Computed values

Ta2Nb2TiWN6 [P-6] by GGA-PBE -> formation energy -1.1 eV/atom